| crystal | space group | case | functional | remark | substitution energy [eV] |
|---|---|---|---|---|---|
| wolframite-type NbScO4 | - | Sc-site La, substitution level 1/4 | HSE06 hybrid DFT | - | 0.72 |
| SnInBr3 | R3c | In-site Cd, substitution level 1/6 | MACE-MPA-0 (machine-learned potential) | - | 0.39 |
| Sn2Si5Ge7 | I-4m2 | Sb substituting for Ge (site 1 of 4), 1 in 14 | r2SCAN meta-GGA | - | 1.03 |
| MoWS3Se | P-6m2 | W-site vanadium (site 2 of 2), substitution level 1/6 | rVV10 | - | -0.23 |
| Pt5Ni7 | C2/m | Cu substituting for Ni (site 2 of 3), 1 in 21 | HSE06 hybrid DFT | doubtful: it includes the strain energy of another functional's geometry | 0.58 |
| InTe | C2/m | In-site Pb (site 2 of 3), substitution level 1/18 | r²SCAN+D3(BJ) | doubtful | 0.93 |
| AlZnMg6 | C2/m | Zn-site Sn, substitution level 1/4 | r2SCAN meta-GGA | doubtful | 0.05 |
| rocksalt SnSe | - | Se-site As, substitution level 1/16 | r2SCAN meta-GGA | doubtful | 0.87 |
| Li2Ta2Se3S | P3m1 | As substituting for Se (site 3 of 3), 1 in 12 | DFT (PBEsol) | - | 1.14 |
| cubic CeO2 | - | Ce-site Nb, substitution level 1/8 | r2SCAN meta-GGA | - | 2.65 |
| monoclinic Ga2S3 | Cc | I substituting for S (site 2 of 3), 1 in 18 | TM | doubtful: it includes the strain energy of another functional's geometry | 1.80 |
| Ge7C5 | Cm | Ge-site Mn (site 5 of 7), substitution level 1/21 | HSE06 hybrid DFT | doubtful | 0.33 |